Simulation summary

| crystal | space group | case | functional | remark | result |
|---|---|---|---|---|---|
| distrontium cuprate (Sr2CuO3) | Immm | +1.2% isotropic strain within the (001) plane | SevenNet-0 (machine-learned potential) | - | lowest optical phonon frequency at Γ (imaginary shown as negative) 105.8 cm⁻¹ |
| Ti2Nb2CN3 | Imm2 | - | PET-OMat-S (machine-learned potential) | - | lowest optical phonon frequency at Γ (imaginary shown as negative) 134.2 cm⁻¹ |
| Mg3BiI3 | Pm | - | r²SCAN | - | cell volume per atom 40.7 Å³/atom |
| WTe3Se8 | R-3m | under 1 GPa | rVV10 | - | lowest optical phonon frequency at Γ (imaginary shown as negative) 44.89 cm⁻¹ |
| BaNiSn2 | R-3m | - | GAM | - | average DOS within approximately ±0.2 eV of the Fermi level 0.453 states/eV per atom; Fermi velocity averaged over the Fermi surface 5.469 10⁵ m/s |
| LaCuO2 | P63/mmc | -0.5% isotropic strain within the (0001) plane | HSE06+BSE | doubtful | ground-state direct-exciton binding energy 0.766 eV; E_opt (first bright exciton) 3.386 eV; RI at 589 nm (incl. excitons) 2.293 |
| Y2Al | I4/mcm | - | TM | - | average DOS within approximately ±0.2 eV of the Fermi level 1.502 states/eV per atom |
| BeCdSSe | Pmm2 | - | vdW-DF3-opt1 | - | calculated Eg^dir 1.566 eV |
| ordered Zr0.25Ti0.75S2 | R-3m | - | GGA-PBEsol | - | bulk elastic modulus 50 GPa |
| Rb3LuBr4Cl2 | P-1 | - | GGA-PBEsol | - | cell volume per atom 36.7 Å³/atom |
| Fr2CsBiH2F4 | I4/mmm | - | r2SCANh | - | calculated energy gap 3.05 eV |
| CaMg2As2O8 | P-3 | - | r2SCAN+rVV10 | - | me* 0.47 mₑ |
| HfNi6Al | P-6m2 | - | MACE-MPA-0 (machine-learned potential) | - | enthalpy of formation -0.43 eV/atom |
| Mo2RuCu | P4mm | - | GGA-PBEsol | - | Debye temperature derived from elastic moduli 340.8 K |
| Ir4PdAuZn6 | I4/mmm | +2% uniaxial deformation along [001], cell otherwise fixed | HSE06 | - | average DOS within approximately ±0.4 eV of the Fermi level 0.286 states/eV per atom; E(ε) − E(0) 4.359 meV per atom; uniaxial stress σ (positive in tension) 4.754 GPa |
| PtAu2Zn | I-4m2 | - | GGA-PBEsol | - | mean ρ0 × λ over crystal directions 11.56 10⁻¹⁶ Ω m²; basal-plane ρλ 15.26 10⁻¹⁶ Ω m²; ρλ figure of merit for c-axis transport 7.790 10⁻¹⁶ Ω m²; Poisson's ratio (Hill) 0.434 |
| CsCl-type ruthenium aluminide | - | -1.5% isotropic strain within the (110) plane | r²SCAN | without LO-TO splitting | highest phonon wavenumber at q = 0 (without LO–TO splitting) 354 cm⁻¹ |
| K2PtH4 | I4/mmm | - | MS2 | - | enthalpy of formation -0.40 eV/atom |
| CaRuZn2 | P4/mmm | - | WC | - | average DOS within approximately ±0.2 eV of the Fermi level 0.504 states/eV per atom; Fermi velocity averaged over the Fermi surface 2.978 10⁵ m/s |
| ordered Cu2ZnSi0.5Ge0.5S4 | Pm | - | r²SCAN | - | cell volume per atom 18.2 Å³/atom |
| HfNbV2C4 | Cmmm | - | HSE03 | - | average DOS within approximately ±0.2 eV of the Fermi level 0.428 states/eV per atom |
| Hg4S2SeTe | I-42m | - | vdW-DF-C09 | - | enthalpy of formation -0.25 eV/atom |
| Cu2CdSiSe4 | I-42m | - | GGA-PBEsol | without LO-TO splitting | highest phonon wavenumber at q = 0 (without LO–TO splitting) 401 cm⁻¹ |
| ZnGaAl | F-43m | - | GGA-PBEsol | - | enthalpy of formation 0.04 eV/atom |